With r²SCAN, we obtain for a Hf–C defect pair (Hf_{Si}–C_{Si}) in β-silicon nitride (P6₃/m, hexagonal) (most favourable atomic arrangement for each defect charge) (remark: not checked against measurements) a relaxation volume (charge +1, Fermi level at the valence band top) of 6.7 Å³ and a relaxation volume (charge +1, Fermi level at the conduction band bottom) of 9.0 Å³.

Calculations on perovskite-type CaTiO₃ in which sodium replaces 1 of the calcium atoms and fluorine replaces 1 of the oxygen atoms in 8 formula units (most stable configuration found, stress-free, Pm symmetry, pseudocubic setting (a ≤ b ≤ c)) with LDA (remark: the same calculation in r2SCAN+rVV10 missed its lab check; the perovskite cell's tilts and polarity may come from its cation order; the cell is polar, so this may be a frozen ferroelectric's response) yield a soft-mode frequency along a of 99 cm-1, a soft-mode frequency along b of 98 cm-1, a soft-mode frequency along c of 133 cm-1, a soft-mode share of the ionic permittivity along a of 0.27, a soft-mode share of the ionic permittivity along b of 0.45 and a soft-mode share of the ionic permittivity along c of 0.23.

Calculations on a Be–B defect pair (Be_{C}–B_{C}) in cubic diamond (carbon) (charge 0, spin 1/2, about Cs symmetry, nucleus: C with 4 C at 1.52 to 1.56 Å, 1.52 Å from the atom with the most spin) with DD-PBE0 on HSE06 geometries (remark: probably depends on the cell's size) yield an isotropic ¹³C hyperfine coupling a of -3.76 MHz, an axial ¹³C hyperfine coupling b (A∥ = a + 2b) of 2.53 MHz and a net spin on the atom (in its Voronoi cell) of 0.013 electrons.

With LAK on r2SCAN geometries, we obtain for a Zn atom (bonded to 4 O; 3.12 Å from the defect) at an O vacancy (charge 0; the missing O was bonded to 1 Ga and 3 Zn; nearest metals Ga at 1.5 Å, Zn at 1.6 Å, Zn at 2.7 Å, Zn at 2.8 Å and Zn at 3.1 Å) in a-Ga-Zn-O (cation ratio Ga:Zn = 1:5) (remark: such values missed their lab check; a learned potential made the glass) a quadrupole coupling C_Q of ⁶⁷Zn of 19.1 MHz.

With rev-vdW-DF2, we obtain for SiH₂I₂ on Ru/Si-terminated RuSi(110) (CsCl type) with 7.2 Cl/nm² precoverage (slab area 0.97 × 10⁻¹⁴ cm² per cell) (remark: this method missed its lab check on clean surfaces; the layer rearranges into a higher form than its reference, and a lower one may exist; an adsorbed state may be short-lived) an adsorption energy (negative if bound) of -0.74 eV.

With rev-vdW-DF2, we obtain for adsorbed CH₃CH₂I on Ru(0001) with preadsorbed F at 11.8 atoms/nm² (slab area 1.02 × 10⁻¹⁴ cm² per cell) a shortest bond from adsorbate I to surface Ru of 2.69 Å, a longest C-H bond length within the adsorbate of 1.10 Å, a C-C bond length within the adsorbate of 1.51 Å and a C-I bond length within the adsorbate of 2.21 Å.

With r²SCAN, we obtain for an O atom (bonded to 2 In and 2 Ga at 1.87 to 2.41 Å) in amorphous indium gallium zinc oxide with an atomic ratio of In:Ga:Zn = 2:3:1 (non-defective cell, melt-quench realization 5) (remark: such values missed their lab check; a learned potential made the glass; the sign means little, as η is near 1) a quadrupole coupling C_Q of ¹⁷O of 2.69 MHz and a field-gradient asymmetry η of 0.98.

Calculations on a H–vacancy defect pair (Hᵢ–V_{In}) in zinc-blende indium phosphide (charge -1, spin 1/2, about Cs symmetry, nucleus: In with 4 P at 2.54 to 2.57 Å, 2.56 Å from the atom with the most spin, mean of 2 alike) with PBEsol on HSE06 geometries (remark: the isotropic part lacks core polarization) yield an isotropic ¹¹⁵In hyperfine coupling a of -67.5 MHz and an axial ¹¹⁵In hyperfine coupling b (A∥ = a + 2b) of -1.66 MHz.